With LDA, we obtain for Ge replacing Pb in B1 PbSe (1 of 16 replaced) (remark: doubtful: it includes the strain energy of another functional's geometry) a substitutional energy of 0.99 eV.